DFT results

B-O hydrolysis step in the dissolution of borosilicate glass by liquid water (cluster model B(OH)2-OSi(OH)3), associative mechanism, in pure water, 2 extra water molecules treated explicitly | r2SCAN-D4/SMD//B3LYP-D4 (remark: this method missed its lab check) | activation free energy at 25 °C (largest rise from the reactants or any earlier minimum): 57.0 kJ mol⁻¹ | log10 of the pseudo-first-order Eyring rate constant per bond in s⁻¹ at 25 °C in pure water: 2.8
Mn monomer at an A step (square microfacet) on Cu(111) | transition-state theory on RPBE with r2SCAN+rVV10's prefactor (remark: the same calculation in r2SCAN+rVV10 missed its lab check on barriers; only a scale, as the barrier is under 3 kT) | terrace diffusion hop rate per path at 25 °C: 4.9e+11 s⁻¹ | terrace diffusion hop rate per path at 100 °C: 6.2e+11 s⁻¹ | terrace diffusion hop rate per path at 250 °C: 8.1e+11 s⁻¹ | terrace diffusion hop rate per path at 400 °C: 9.4e+11 s⁻¹